Calculated properties

P6/mmm ZrB2 (10-11)/P-3m1 TiSe2 (0001) interface by r2SCAN+rVV10 -> interfacial work of separation 1.17 J m-2, shortest film–substrate distance 2.16 Å, contact potential difference Φ(ZrB2) − Φ(TiSe2) -1.39 eV
Cmcm TaB (010)/P42/mnm MnO2 (100) interface, fit 2 by r2SCAN+rVV10 (remark: this method failed a lab check: work of separation) -> interfacial work of separation 4.62 J m-2
Im-3m W (110)/I4/mmm Hf3Te2 (001) interface by r2SCAN+rVV10 -> interfacial work of separation 1.44 J m-2, shortest film–substrate distance 2.73 Å, contact potential difference Φ(W) − Φ(Hf3Te2) 0.988 eV
Fm-3m Al(111) on C2/m NbSb2(20-1) by r2SCAN+rVV10 -> interfacial work of separation 1.36 J m-2, shortest film–substrate distance 2.70 Å, contact potential difference Φ(Al) − Φ(NbSb2) -0.798 eV
F-43m NiMnSb(100) on P4/mmm CoPt(001) by r2SCAN+rVV10 -> interfacial work of separation 3.30 J m-2, shortest film–substrate distance 2.30 Å, contact potential difference Φ(NiMnSb) − Φ(CoPt) -0.515 eV
Ia-3 Lu2O3(110) on P-4m2 AlInP2(112) [zincblende (110)] by r2SCAN+rVV10 -> interfacial work of separation 0.963 J m-2, shortest film–substrate distance 1.78 Å, interface dipole barrier -1.69 eV
P-3m1 Co2AlSi2 (01-11)/Fm-3m Na2S (111) interface, fit 2 by r2SCAN+rVV10 (remark: this method failed a lab check: work of separation) -> interfacial work of separation 0.446 J m-2
Im-3m K(110) on P-6m2 InSe(0001) by r2SCAN+rVV10 (remark: this method failed a lab check: work of separation) -> interfacial work of separation 0.887 J m-2